DFT results

SevenNet-l3i5 (machine-learned potential) gives PbTiN2 (P-6m2) an elastic tensor component C11 of 139.5 GPa, an elastic tensor component C12 of 226.9 GPa, an elastic tensor component C13 of 121.0 GPa, an elastic tensor component C33 of 298.5 GPa and an elastic tensor component C44 of 32.08 GPa.